When gaseous Ru(CH3O)F4 is calculated with r²SCAN-D4//ωB97X-D3(BJ), the energy of the doublet relative to the quartet is 56.8 kJ/mol.

We ran PBE0-D3(BJ)//ωB97X-D3(BJ) on gaseous Co(Me-amd)(HCOO) (Me-amd: N,N'-dimethylacetamidinate) and found that its energy of the doublet relative to the quartet is 43.5 kJ/mol.

We ran ωB97M-V//ωB97X-D3(BJ) on gaseous Co(SiHCl2)(tmeda)Cl (tmeda: tetramethylethylenediamine) and found that its energy of the doublet relative to the quartet is 37.8 kJ/mol.